Crystal, Symmetry, Case, Theory, Lattice thermal conductivity along the a axis within a single 100 nm grain [W/m·K], Intragrain lattice thermal conductivity along b for a grain size of 100 nm [W/m·K], Phonon thermal conductivity in the c direction inside one 100 nm grain [W/m·K]
betaII-Li2MnSiO4, -, T/K = 300, r2SCAN+U, 8.6, 3.8, 5.8
LiNbO3-type MgTiO3, No. 161, T/K = 600, r²SCAN, 5.1, 5.1, 4.7
WMoSe2S2, No. 164, T/K = 600, r2SCAN+rVV10, 22, 22, 0.46
Mg2Ta2VO8, C2/c, at 600 K, r2SCAN+U, 1.9, 2.5, 3.0